Calculated properties

1. intermediate formed during Ge–Si scission of GeH(GeH3)2-SiH3 (SiGe model cluster) by OH⁻ in water, 3 further explicit waters, etchant at 1 mol/L, direct path with no adduct; at this point: with the bond broken and a new group on the center: B3LYP-D4/C-PCM r(Ge–Si_leaving) 4.200 angstrom, new Ge–O bond length 1.845 angstrom, angle of the new bond relative to the bond to the leaving group 48 deg
2. adsorbed Ta cluster of size n = 5 on Ru(0001), lowest heaped or upright form: r2SCAN+rVV10 (remark: the program warned about an electronic state) closest Ta···Ta contact within the cluster 2.66 angstrom, min. distance to a surface ruthenium atom 2.47 angstrom, net atomic charge summed over the cluster, Bader method 2.74 e, cluster net spin magnetic moment from Hirshfeld analysis 0.5 Bohr magnetons, cluster adhesion energy referenced to the unrelaxed gas-phase cluster in its supported shape (positive means bound) 20.16 eV
3. potassium–calcium neutral-atom pair in isolation, lowest electronic state found, relative to the separate atoms: scalar-relativistic ωB97M-V (remark: not checked against measurements) interaction energy at a separation of 3 Å 0.697 eV, interaction energy at a separation of 3.25 Å 0.305 eV, interaction energy at a separation of 3.5 Å 0.075 eV, interaction energy at a separation of 3.75 Å -0.046 eV
4. wurtzite ZnO (space group P63mc), As incorporated on the Zn sublattice, charge +3, atom: Zn with 4 O at 1.92 to 2.24 Å, 3.4 Å from the defect: PBEsol ΔSCF on r2SCAN geometries (remark: such values missed their lab check, which had only other elements) Zn 2p BE shift vs. pristine crystal 1.44 eV
5. thermal ALD of Rh on Rh(111) from Rh(C2H4)2Cp, then CH3CH2I, then H2, doses: 10 Pa for 2 s then 100 Pa for 10 s then 100 Pa for 10 s, with 5 s purges: a mean-field microkinetic model on optB88-vdW//rev-vdW-DF2 (worse than guessing on published processes) (remark: this model missed its lab check; the model has no sink for the precursor's carbon, so any that stays limits growth; no growth of Rh, with solid C favoured; that may be false, as this functional puts deposition too far uphill) net GPC (Rh, 100 °C) 0.067 atoms/nm²
6. hexagonal La2O3, diffusion of La-site Fe via La vacancies, path: the lowest for long-range travel within one plane, charge -3: PBEsol (remark: a rival form or path lies close; the supercell may bias an open shell's anisotropy; not checked against measurements) lowest eigenvalue of the saddle-point elastic dipole tensor relative to the orientation-averaged ground state (positive for lattice expansion) -3.6 eV, second-largest eigenvalue of the migration dipole tensor P_sad − ⟨P_gs⟩, ground state averaged over its orientations, positive sign for dilation 1.8 eV, ΔP_max, largest principal elastic dipole of the transition state after subtracting the orientation-averaged ground-state dipole (positive for dilatation of the crystal) 10.6 eV
7. gaseous niobium pentafluoride (NbF5), Nb atom (bonded to 5 F), isolated molecule: HSE06 ΔSCF on r2SCAN+rVV10 geometries (remark: its lab check passed, but lacked some of these elements; less sure for a transition metal in a compound) Nb 3d5/2 CLS relative to Nb coordinated to 5 Cl in an isolated NbCl5 molecule 2.65 eV
8. an extra Ir atom in amorphous HfO2, charge 0, mean over cells' lowest sites: HSE06 on r2SCAN geometries (remark: not checked against measurements; a learned potential made the glass; the glass settled further in some cells) solution energy with a gas-phase Ir atom as reference -2.86 eV
9. clean (100) surface of silicon with p(2×2) ordering of buckled dimers, N atom (bonded to 2 H and N, and to Si of the surface) of intact adsorbed N2H4, coverage 0.85 per nm²: r2SCAN on r2SCAN+rVV10 geometries (remark: at best metastable, as a reacted form is lower) initial-state Bader charge of N (no core hole) -1.04 e, Bader charge of N with the core hole (hole charge included) -1.13 e, gain in QTAIM electron population of the adsorbate due to the core hole (exaggerates the charge transfer) 0.28
10. amorphous indium gallium zinc oxide with an atomic ratio of In:Ga:Zn = 3:1:1, O atom (bonded to 2 In and 2 Ga; 3.95 Å from the defect) at interstitial H (charge +1; as a hydroxyl; nearest metals Ga at 2.5 Å, Zn at 2.6 Å, In at 2.7 Å, In at 2.9 Å and In at 3.1 Å): r²SCAN (remark: not checked against measurements; a learned potential made the glass; without the cell's charged background, about 0.2 eV higher per unit of positive charge; with the core hole its sign may differ) O 1s binding energy shift in the initial-state approximation, relative to the O mean in the pristine film 0.54 eV, defect-induced initial-state shift in the O 1s binding energy of the same atom -0.10 eV
11. reaction Ir(EtCp)(chd)(g) + 69/2 N2O(g) → Ir(s) + 13 CO2(g) + 69/2 N2(g) + 17/2 H2O(g), chd: 1,3-cyclohexadiene: rev-vdW-DF2 (remark: this method missed its lab check, putting depositions too far uphill) ΔE_el for the reaction -81.63 eV, free energy of reaction, ΔG_r, at 200 °C and a partial pressure of 1 bar for each gas -98.00 eV, free energy of reaction, ΔG_r, at 300 °C and a partial pressure of 1 bar for each gas -101.09 eV, free energy of reaction, ΔG_r, at 400 °C and a partial pressure of 1 bar for each gas -104.24 eV
12. V_O defect in the interface region of a-Al2O3 on a-InGa3Zn2O8, 3.9 Å into the amorphous InGa3Zn2O8 from interface 2, at a site bonded to 2 Ga + 1 Zn: r²SCAN (remark: one site in one model; a lower structure may be missing; the same calculation in HSE06 missed its lab check) effective electron correlation energy, U_eff, of the defect in charge state +1 -1.15 eV
13. interstitial H at the Σ3 (112)[1-10] symmetric tilt grain boundary in fluorite CoSi2, 0.96 solute atoms per nm²: LAK + Landauer transport (remark: the same calculation in r2SCAN missed its lab check on pure metals' clean boundaries; may not be converged) ΔRA relative to the clean boundary -0.11 fΩ m², specific resistance (resistance × area) 1.69 fΩ m², ⟨R⟩, average electron reflection probability 57.6 %, ballistic Landauer conductance per unit area 0.3411 ×10¹⁵ S/m²
14. β-Ga2O3 (space group C2/m), P incorporated on the O sublattice, threefold (two tetrahedral Ga neighbors) O site, charge -1, P relaxed off the site, no free-carrier scattering, 1e20 defects/cm³, averaged over directions: r2SCAN + T-matrix and Boltzmann transport (remark: this method missed its lab check on dopants that give free carriers) κ_L (300 K, defect mass perturbation only) 18.5 W/(m·K)
15. interstitial O2 molecule in 5:1:6 amorphous In-Ga-Zn oxide (ratio In:Ga:Zn), charge -2, as a peroxide ion, with O bonded to Zn at 2.07 Å, Zn at 2.10 Å, Zn at 2.29 Å, and O bonded to Zn at 2.03 Å, Zn at 2.21 Å: r²SCAN (remark: a learned potential made the glass; in a larger cell the conduction band may take its electrons) length of the O-O bond 1.501 angstrom, highest harmonic vibrational frequency of the defect atoms (host fixed) 856 cm⁻¹, average Bader charge of those O atoms -0.73 e
16. bare Mo(110), reaction MoCl5 → MoCl4* + Cl* at a full inhibitor layer of diethyl sulfide (bound by Et2S → C2H5S* + C2H5*; 2.6 per nm²), less one molecule per cell,, 1.54 nm² cell: rev-vdW-DF2//r2SCAN+rVV10 (remark: not checked against measurements; its electronic state is in doubt; the inhibitors move aside, over an unknown barrier; the reference layer relaxed to a lower form) adsorbed-product state energy with respect to the isolated reactants -6.13 eV
17. methylated amorphous SiO2 with 2.8 × 10¹⁴ Si-CH3/cm² and 1.4 × 10¹⁴ OH/cm² (SiOCH model), MoO2Br2 adsorbed, 1.45 nm² cell: HSE06-D3(BJ)//r2SCAN+rVV10 (remark: not checked against measurements; one patch of a glass that a learned potential made; the slab may have a lower form) molecular E_ads, negative for exothermic adsorption -0.94 eV
18. 4H-SiC, complex of O incorporated on the C sublattice and a vacancy on the Si sublattice, 4H polytype, charge -1, spin 1/2, on the hexagonal site of C and the quasi-cubic site of Si, about C1 symmetry, nucleus: Si with 4 C at 1.83 to 1.91 Å, 1.83 Å from the atom with the most spin: r2SCAN on HSE06 geometries integrated spin magnetization in the atom's Voronoi volume 0.001 electrons
19. gaseous VOBr3, name: tribromooxovanadium: ωB97X-D3(BJ) stockholder (Hirshfeld) charge on V 0.37 e, stockholder (Hirshfeld) charge on O -0.21 e, Hirshfeld charge on each Br atom -0.05 e
20. H interstitial near the interface of SiO2 and Si0.75Ge0.25(110) strained to Si, 0.1 Å into the Si0.75Ge0.25 from interface 2, bonded to 1 O at charge +1, bonded to 1 Si at charge -1: HSE06 (remark: one site in one model) total spin magnetization in charge state -1 0.00 Bohr magnetons, shortest bond distance from the H atom, to a neighbouring Si, charge state -1 1.493 angstrom, intrinsic atomic orbital (IAO) partial charge of H in charge state -1 -0.08 e
21. the aqueous reaction SiCl4 + HF → HCl + SiFCl3, undissociated molecules at 1 mol/L in pure water, no explicit solvent: r2SCAN-D4/SMD//B3LYP-D4 (remark: checked against only a few measurements; the continuum hydrates HF too weakly) Δ_rG(25 °C) -44.8 kJ/mol
22. rock-salt ScS, r2SCAN structure: PBEsol + Boltzmann transport with a constant mean free path (remark: the same calculation in r2SCAN missed its lab check) apparent carrier concentration from the magnitude of the mean Hall coefficient at 295 K 3.54 ×10²² cm⁻³, Hall mobility per nm of mean free path at 295 K 2.04 cm2/V·s
23. AlMe2Cl adsorbed on GaN(0001), with three F for every four top Ga atoms, coverage 0.95 per nm², intact: RPBE-D3//r2SCAN+rVV10 (remark: not checked against measurements; the slab has an unscreened polarization field; counts from the monomer, though the vapour can be largely dimers; at best metastable, as a reacted form is lower in r2SCAN+rVV10; a bond of the surface opens) E_ads (negative for stable adsorption) -2.74 eV
24. gaseous Hf(NCO)3⁻, singlet, anion of: tris(isocyanato)hafnium: ωB97X-D3(BJ) ZPE 1.039 eV
25. gas-phase abstraction reaction of H atoms with Zn(C2H5)2 to give Zn(C2H4)(C2H5) and H2: ωB97M-V//ωB97X-D3(BJ) Eckart tunnelling correction κ for the highest-energy TS at 100 °C 2.5, Eckart tunnelling correction κ for the highest-energy TS at 200 °C 1.8, Eckart tunnelling correction κ for the highest-energy TS at 300 °C 1.5, Eckart tunnelling correction κ for the highest-energy TS at 400 °C 1.3
26. intermediate minimum along the reaction coordinate for Ga–O scission by HCl in the water-solvated Ga2O3 model cluster Ga(OH)2(H2O)-OGa(OH)2(H2O), 3 further explicit waters, etchant at 1 mol/L, its parts already together, a path on which the metal first binds the new group; at this point: with the bond whole and a new group other than water on the metal: ωB97M-V/SMD//B3LYP-D4 bond order (Wiberg) of the Ga–O linkage to the departing fragment 0.50, central Ga atomic charge (IAO) 1.24 e, IAO partial charge of the leaving oxygen atom -0.83 e, Wiberg bond index of the newly formed Ga–Cl bond 0.84
27. Cu2O (space group Pn-3m), Zr on Cu's site, with the pure elements as reservoirs: rev-vdW-DF2 with HSE06 band edges (remark: not checked against measurements) formation energy with the Fermi level at midgap -2.03 eV, preferred defect charge q with the electron chemical potential at mid-gap 1 e
28. SiGe (space group F-43m), recoiling Ge atom, bonded to 4 Si, 144-atom cell at 0 K, kicked about 3° off [100], 52° from pointing at a bonded neighbour, on a line that passes 1.8 Å from the Si atom 4.2 Å ahead, one trajectory after a recoil of 17.2 eV: PBEsol on r2SCAN geometries (remark: not checked against measurements) trajectory's peak potential energy above that of the defect-free crystal 12.69 eV
29. 2H-MoSe2, Ge incorporated on the Mo sublattice: r2SCAN+rVV10 (remark: the spin is unsure) number of unpaired electrons (q = +1) 1, number of unpaired electrons (q = 0) 2, number of unpaired electrons (q = -1) 1, number of unpaired electrons (q = -2) 0.0, on-site magnetic moment of Ge in the +1 charge state, integrated over the PAW sphere 0.00 Bohr magnetons, on-site magnetic moment of Ge in the 0 charge state, integrated over the PAW sphere -0.01 Bohr magnetons
30. V_O+NH near the interface of amorphous HfO2 on amorphous InGa3Zn2O8, 0.2 Å into the amorphous HfO2 from interface 1: HSE06 (remark: one site in one model; the passivant doesn't stay bonded at the defect; this method missed its lab check) 14N isotropic hyperfine interaction at the main spin-bearing atom, charge state +4 23.2 MHz
31. amorphous In-Ga oxide (In:Ga = 3:1), 13 O atoms (those within 4 Å of the defect) at an O vacancy (charge +2; the missing O was bonded to 4 In; nearest metals In at 2.0 Å, In at 2.2 Å, In at 2.3 Å, In at 3.0 Å and Ga at 3.2 Å): r²SCAN (remark: not checked against measurements; a learned potential made the glass; without the cell's charged background, about 0.2 eV higher per unit of positive charge) mean initial-state chemical shift in O 1s binding energy with respect to the same sites in the defect-free host 0.33 eV
32. gaseous GaF3(C2H4), name: (ethylene)trifluorogallium: ωB97X-D3(BJ) center-to-ligand Ga-F separation 1.753 angstrom, center-to-ligand Ga-C separation 2.483 angstrom, smallest C2H4-Ga-F angle 96 degrees, largest C2H4-Ga-F angle 101 degrees, F-Ga-F bond angle (min.) 117 deg, largest fluorine–gallium–fluorine bond angle 118 deg